| Formula | Symmetry | Theory | Calculated band gap including spin-orbit coupling [eV] |
|---|---|---|---|
| CsHPo | Amm2 | HSE06 hybrid DFT | 0.00 |